First-principles data

crystal, space group, case, functional, remark, result
Fe5B2Si, #140, -, HSE06 hybrid DFT, -, density of states within about 0.4 eV of the Fermi level 0.292 states/eV per atom; spin polarisation near the Fermi level -34.18 %; largest spin moment on one atom 2.867 μB
Fe4NiInGa, #8, -, r2SCAN meta-GGA, -, density of states within about 0.4 eV of the Fermi level 0.553 states/eV per atom; spin polarisation near the Fermi level -36.07 %; largest spin moment on one atom 2.757 μB; energy of mixing from Fe4NiGa2 and Fe4NiIn2 in the R-3m structure 16.39 meV/atom
L12 Pt3Sn, #221, "substitutional Zn on the Pt site, 1 out of 24", HSE06 hybrid DFT, -, density of states within about 0.4 eV of the Fermi level 0.204 states/eV per atom
Ti2Pt6Cu3Ag, Cm, -, r2SCAN+SOC, -, density of states within about 0.4 eV of the Fermi level 0.407 states/eV per atom; energy of mixing from TiPt3Ag2 and TiPt3Cu2 in the Cmmm structure 16.90 meV/atom
SrMgSc2Au4, R-3m, -, DFT (PBEsol), -, density of states within about 0.4 eV of the Fermi level 0.625 states/eV per atom
Ta2NbMoSe8, #44, -, r2SCAN+rVV10, -, density of states within about 0.4 eV of the Fermi level 0.570 states/eV per atom
cubic Laves phase NbCr2, -, "substitutional Sc on the Nb site, 1 out of 8", HSEsol, -, density of states within about 0.4 eV of the Fermi level 0.527 states/eV per atom
Ti3V2Mo, #65, -, r2SCAN+SOC, not the ground state; doubtful, density of states within about 0.4 eV of the Fermi level 1.454 states/eV per atom
U2N2Te, #139, "substitutional C on the N site, 1 out of 10", DFT-LDA, -, density of states within about 0.4 eV of the Fermi level 1.821 states/eV per atom; spin polarisation near the Fermi level 80.43 %; net spin moment of the cell 18.88 μB; largest spin moment on one atom 1.441 μB
Hf5IrGa2, #69, "neutral Ir on the Ga site, cell size N_atoms = 32", r2SCAN+SOC, -, density of states within about 0.4 eV of the Fermi level 0.915 states/eV per atom
Mg2Rh5AlB2, #127, "substitutional Ni on the Rh site (4-fold site), 5% Ni doping", OFR2, -, density of states within about 0.4 eV of the Fermi level 0.279 states/eV per atom
TiTaGe, #139, "neutral Ta vacancy, cell size N_atoms = 30", vdW-DF3-opt1, -, density of states within about 0.4 eV of the Fermi level 0.714 states/eV per atom
YbRhIn5, #123, -, r2SCAN meta-GGA, doubtful, density of states within about 0.4 eV of the Fermi level 1.320 states/eV per atom
MgZrCo4, #216, "substitutional Al on the Mg site, 1 out of 4", r2SCAN meta-GGA, -, density of states within about 0.4 eV of the Fermi level 0.895 states/eV per atom; spin polarisation near the Fermi level -49.18 %; largest spin moment on one atom 1.660 μB
PdGa4Al, #140, -, DFT-LDA, doubtful, density of states within about 0.4 eV of the Fermi level 0.265 states/eV per atom
BaAu4In6, #187, "neutral interstitial H, cell size N_atoms = 33", SOGGA, -, density of states within about 0.4 eV of the Fermi level 0.364 states/eV per atom
Zr4NbC5, #166, -, HSE06 hybrid DFT, -, density of states within about 0.4 eV of the Fermi level 0.177 states/eV per atom
kotulskite (PdTe), -, -, r2SCAN+rVV10, -, density of states within about 0.4 eV of the Fermi level 0.507 states/eV per atom
La6SbBi5, C2/m, -, DFT-LDA, -, density of states within about 0.4 eV of the Fermi level 0.196 states/eV per atom
PdNiAu2Sn6, #14, -, HSE06 hybrid DFT, -, density of states within about 0.4 eV of the Fermi level 0.334 states/eV per atom
Ge7Si5C4, #1, "substitutional B on the C site (site 1 of 4), 1 out of 8", r2SCAN meta-GGA, -, density of states within about 0.4 eV of the Fermi level 0.093 states/eV per atom
HfTaAl4, #216, -, DFT-LDA, -, density of states within about 0.4 eV of the Fermi level 0.459 states/eV per atom
TiCuAl, I4mm, -, SG4, -, density of states within about 0.4 eV of the Fermi level 0.706 states/eV per atom
VGe2, #139, -, r2SCAN meta-GGA, -, density of states within about 0.4 eV of the Fermi level 0.450 states/eV per atom